Q: What does r2SCAN give for GaZn₂Ag₅Mg [Cmc2₁]?
A: The ΔE_f is -0.02 eV atom⁻¹.

Q: What does r2SCAN give for Ga₂Nb₃TiC₂ [P3m1]?
A: The C_abs/V of a small sphere in water (400–700 nm) is 11 μm²/μm³ and the C_abs/V of a small sphere in water (700–1350 nm) is 5.2 μm²/μm³.

Task: estimate the r2SCAN result for Ga₃Au₅Sr₂ [P-4m2].
Answer: reflectivity (450 nm) 54 %, reflectivity (550 nm) 64 %, reflectivity (633 nm) 68 % and reflectivity (650 nm) 68 %

Q: What does r2SCAN give for Rh2HfGa [Fm-3m]?
A: The Re(ε) at 633 nm is 9.4 and the imaginary relative permittivity (2nk) at 633 nm is 18.

Q: What does r2SCAN give for Au₉Mg₃Ca₂ [C222]?
A: The Re(ε) at 633 nm is -11 and the imaginary relative permittivity (2nk) at 633 nm is 19.

Task: estimate the r2SCAN result for SnGa₄Zn [C2/m].
Answer: color coordinate L* 93, CIE 1976 a* coordinate 0.00, CIE 1976 b* coordinate -1 and chroma C* 1

Task: estimate the r²SCAN+rVV10 result for SrBa₂As₄ [Fdd2].
Answer: average partial charge on barium by Bader partitioning 1.31 e, average partial charge on strontium by Bader partitioning 1.43 e and average partial charge on arsenic by Bader partitioning -1.01 e

Task: estimate the r2SCAN result for Sn₃Au₄Ba₂Sb [P-4m2].
Answer: orbital-resolved DOS at E_F for Ba 5d (eV⁻¹ per Ba atom) 0.48, orbital-resolved DOS at E_F for Au 5d (eV⁻¹ per Au atom) 0.12, orbital-resolved DOS at E_F for Sn 5s (eV⁻¹ per Sn atom) 0.051, orbital-resolved DOS at E_F for Sn 5p (eV⁻¹ per Sn atom) 0.61, orbital-resolved DOS at E_F for Sb 5s (eV⁻¹ per Sb atom) 0.073 and orbital-resolved DOS at E_F for Sb 5p (eV⁻¹ per Sb atom) 0.46

Q: What does r²SCAN+rVV10 give for C₁₄H₆F₈Si [C2/c]?
A: The Si 3p orbital occupancy per atom is 1.8, the mean energy of the filled silicon 3p states measured from the valence band edge is -3.70 eV, the C 2p orbital occupancy per atom is 2.6, the mean energy of the filled carbon 2p states measured from the valence band edge is -5.06 eV, the H 1s orbital occupancy per atom is 0.7 and the mean energy of the filled hydrogen 1s states measured from the valence band edge is -5.17 eV.

Task: estimate the r2SCAN result for Ta4Nb5Pd [P4/mmm].
Answer: bulk resistivity times mean free path along the axis where the product is largest 14.7 ×10⁻¹⁶ Ω m²

Task: estimate the r2SCAN result for Ga₂Au₇Ba₂ [C2/m].
Answer: average Bader volume of Ba 27.0 Å^3, average Bader volume of Au 26.8 Å^3 and average Bader volume of Ga 14.5 Å^3

Task: estimate the r²SCAN+rVV10 result for C₄H₃KN₂O₂S [P2/c].
Answer: average Bader volume of K 20.1 Å^3, average Bader volume of C 7.5 Å^3, average Bader volume of O 17.3 Å^3, average Bader volume of N 13.6 Å^3, average Bader volume of H 3.4 Å^3 and average Bader volume of S 29.4 Å^3